Simulation summary

Crystal; System; Theory; Remark; Vacuum level difference between the polar faces (positive minus negative) [eV]
vacuum-separated HfO2 (011) slab containing 8 cation planes and constructed from the non-centrosymmetric orthorhombic structure (space group Pca2_1); polarization along c, 1 NH2⁻ adsorbed on the positive surface and 1 H⁺ on the negative surface per 37 Å² cell; PBEsol on r²SCAN+rVV10 geometries; "not checked against measurements; sensitive to the arrangement of H"; 0.83
vacuum-separated Hf0.5Zr0.5O2 (001) slab containing 6 cation planes and constructed from the non-centrosymmetric orthorhombic structure (space group Pca2_1); polar axis ∥ c, alternating Hf/Zr planes, 1 NH3 added per face per 26 Å², +/− faces from as-cut P; PBEsol on r²SCAN+rVV10 geometries; "not checked against measurements; the film left that phase as it relaxed, and what it became depends on the search; sensitive to the arrangement of H"; 0.02
vacuum-separated ZrO2 (011) slab containing 8 cation planes and constructed from the non-centrosymmetric orthorhombic structure (space group Pca2_1); polarization along c, HF adsorbed on both sides, 3 per side per 38 Å² surface cell; PBEsol on r²SCAN+rVV10 geometries; "not checked against measurements; sensitive to the arrangement of H"; -1.17
free-standing wurtzite (P6_3mc) AlN(0001) slab with 6 cation layers; 2×2 lateral cell of 33 Å², positive face decorated with OH⁻ and negative face with H⁺, 3 per face per cell; r²SCAN on r²SCAN+rVV10 geometries; "not checked against measurements; sensitive to the arrangement of H"; 1.61
a free-standing (0001) film of 10 cation layers cut from wurtzite (P63mc) GaN; 2×2 cell, with 3 × (F⁻ added on the positive face and H⁺ added on the negative face) per 35 Å² cell; PBEsol on r²SCAN+rVV10 geometries; "not checked against measurements; sensitive to the arrangement of H"; 3.73